DFT results

formula, symmetry, case, functional, remark, result
Zr-site Si in TiN(111)/o-phase Hf0.5Zr0.5O2/TiN(111), -, "2.1 Å from the electrode's outer plane at interface 1, at a site bonded to 6 O, 6.3×10¹³ per cm²", LAK, one site in one model; the defect moves or rebonds away from this site; includes another atom's leaving its site; includes a wider rearrangement of the stack; far spins add noise; not checked against measurements, "ΔEf at EF = EF(electrode), w.r.t. Si and hcp-Zr 1.60 eV"
an isolated pair of neutral Ti and Zn atoms, -, "lowest electronic state found, spin-unrestricted", scalar-relativistic r²SCAN, -, N↑ − N↓ at 1.1 Å separation 4; N↑ − N↓ at 1.2 Å separation 4; N↑ − N↓ at 1.3 Å separation 4; N↑ − N↓ at 1.4 Å separation 4; N↑ − N↓ at 1.5 Å separation 4; N↑ − N↓ at 1.6 Å separation 4
SiO2 on the Si3N4 substrate, -, Si atom (bonded to 4 N at 1.73 to 1.74 Å; 2.6 Å into the amorphous Si3N4 from the interface) in a stack, r²SCAN ΔSCF on HSE06 geometries, atoms' shifts narrowly missed their lab check; one small model of the interface; the frozen core made Si's shifts 12% too large in test molecules, EB − ⟨EB⟩ for Si 2p (average taken inside the amorphous Si3N4) 0.16 eV
aqueous half-reaction [CoCl(H2O)5]²⁺ + e⁻ ⇌ [CoCl(H2O)5]⁺, -, -, r²SCAN-D4/SMD//B3LYP-D4 with no outer waters and a literature proton hydration energy, the same calculation in ωB97M-V/SMD missed its lab check; the method's mean absolute error on like measurements is 0.26 V, E° vs SHE 1.63 V
aqueous cleavage of the Si-O bond of Si(OH)3-OPO(OH)2 (a cluster model of phosphosilicate glass) by F⁻, -, "3 further explicit waters, etchant at 1 mol/L, associative path", ωB97M-V/C-PCM//B3LYP-D4, this method missed its lab check; the change with temperature is unreliable, log10 of the per-bond transition state theory rate in s⁻¹ at 80 °C in 1 M etchant 8.5
"Cu native-oxide surrogate, Cu2O(100) with 5.6 bridging OH per square nanometer", -, "reaction O-H* + CoCp2 → O-Co(C5H5)* + CpH (CoCp2 = bis(cyclopentadienyl)cobalt), 1.43 nm² cell", optB88-vdW//r²SCAN+rVV10, r2SCAN+rVV10 missed its lab check on barriers; a spin crossing wasn't calculated, Ea from the adsorbed state 1.26 eV; energy of the transition state with respect to the separated reactants 0.46 eV
HfN, Fm-3m, "randomly placed O atoms on N sites, 5.8 per 100 lattice sites, or 12% of the N sites, atoms at rest, averaged over directions", LDA + Kubo-Greenwood on PBEsol geometries, not checked against measurements, residual resistivity ρ0 12.7 uOhm cm; ρ_res/c (c = defect concentration) 2.2 μΩ cm per % of sites
dissociative electron attachment to gas-phase Zr(OH)4 forming OH⁻ and Zr(OH)3, -, -, ωB97M-V//ωB97X-D3(BJ), not checked against measurements, 0 K thermochemical threshold energy 3.68 eV